H-terminated Si(110) (one H per top Si atom) with 4.8 HCl per nm² adsorbed, 1.25 nm² cell; r²SCAN+rVV10 (remark: a rebuilt layer, which a real surface needn't reach; this method missed its lab check on level shifts); surface-modification-induced change in vacuum level relative to the electrostatic potential at the slab center 0.81 eV
hydroxylated α-Al$_2$O$_3$(0001) with 15.3 bridging OH/nm², after substitution of 5.1 OH/nm² by Br, 1.37 nm² cell; rev-vdW-DF2//r²SCAN+rVV10 (remark: a rebuilt layer, which a real surface needn't reach); surface-modification-induced change in vacuum level relative to the electrostatic potential at the slab center 3.60 eV
initially pristine wurtzite-phase ZnO (10-10), with 4.5 O per nm² replaced by S, 1.34 nm² cell; r²SCAN+rVV10; surface-modification-induced change in vacuum level relative to the electrostatic potential at the slab center 0.69 eV
otherwise bare In$_2$O$_3$(111) slab in the bixbyite structure carrying 1.7 adsorbed HF per nm², 1.78 nm² cell; RPBE//r²SCAN+rVV10; surface-modification-induced change in vacuum level relative to the electrostatic potential at the slab center -0.29 eV
surface obtained by adsorbing 7.7 HBr per nm² on bare a-InGaZnO$_4$, 1.16 nm² cell; r²SCAN+rVV10 (remark: a rebuilt layer, which a real surface needn't reach; one patch of a glass that a learned potential made); surface-modification-induced change in vacuum level relative to the electrostatic potential at the slab center 0.90 eV
initially bare Si0.5Ge0.5(100), with buckled dimers (p(2×2)), after adsorbing 8.2 F per nm², 1.23 nm² cell; r²SCAN+rVV10 (remark: a rebuilt layer, which a real surface needn't reach; one random arrangement of the alloy; this method missed its lab check on level shifts); surface-modification-induced change in vacuum level relative to the electrostatic potential at the slab center 0.86 eV
HfO$_2$(-111) in the monoclinic phase, hydroxylated, with 2.3 atop and 2.3 bridge-site OH per nm² and 3.1 OH per nm² exchanged for Br, 1.31 nm² cell; rev-vdW-DF2//r²SCAN+rVV10; surface-modification-induced change in vacuum level relative to the electrostatic potential at the slab center 0.69 eV
HBr-adsorbed β-Ga$_2$O$_3$(010) (rearranged, initially clean, 10.2 molecules/nm²), 1.37 nm² cell; HSE06//r²SCAN+rVV10 (remark: a rebuilt layer, which a real surface needn't reach); surface-modification-induced change in vacuum level relative to the electrostatic potential at the slab center 0.24 eV
mixed H/I-terminated Ge(111), made from the one-H-per-top-Ge-atom surface by replacing 4.8 H per nm² with I, 1.25 nm² cell; RPBE//r²SCAN+rVV10 (remark: r2SCAN+rVV10 missed its lab check on level shifts); surface-modification-induced change in vacuum level relative to the electrostatic potential at the slab center 0.67 eV
fluorinated monoclinic ZrO2(001), with 7.5 bridging F per nm², after adsorbing 0.9 HF per nm², 1.07 nm² cell; rev-vdW-DF2//r²SCAN+rVV10; surface-modification-induced change in vacuum level relative to the electrostatic potential at the slab center 0.04 eV
initially bare GaAs(110), after adsorbing 1.5 Cl per nm², 1.35 nm² cell; r²SCAN+rVV10 (remark: this method missed its lab check on level shifts); surface-modification-induced change in vacuum level relative to the electrostatic potential at the slab center 0.42 eV
2D monolayer MoS$_2$ with substituted S sites at an areal density of 2.9 nm⁻² (2 O per site), 1.40 nm² cell; HSE06//r²SCAN+rVV10 (remark: a rebuilt layer, which a real surface needn't reach; this coverage is unstable against its neighbours, or a lower structure was missed); surface-modification-induced change in vacuum level relative to the electrostatic potential at the slab center 0.37 eV
GaN(0001), with OH on three in four of the top Ga atoms and H2O on the rest, after replacing 2.9 OH per nm² by F, 1.05 nm² cell; HSE06//r²SCAN+rVV10 (remark: the polar slab has an unscreened field; the starting surface has a lower form); surface-modification-induced change in vacuum level relative to the electrostatic potential at the slab center 0.45 eV
Cl-substituted AlN(0001) (3.0 NH$_2$ replaced per nm², top Al initially 75% NH$_2$-capped and 25% NH$_3$-capped), 1.00 nm² cell; r²SCAN+rVV10 (remark: the polar slab has an unscreened field); surface-modification-induced change in vacuum level relative to the electrostatic potential at the slab center 0.97 eV
clean (101) surface of anatase TiO$_2$ with 0.9 O nm⁻² exchanged for Br at a ratio of 2 Br per O, 1.16 nm² cell; RPBE//r²SCAN+rVV10; surface-modification-induced change in vacuum level relative to the electrostatic potential at the slab center 0.48 eV
initially bare InP(110), after adsorbing 16.3 Cl per nm², 1.47 nm² cell; HSE06//r²SCAN+rVV10 (remark: a rebuilt layer, which a real surface needn't reach; r2SCAN+rVV10 missed its lab check on level shifts); surface-modification-induced change in vacuum level relative to the electrostatic potential at the slab center 1.61 eV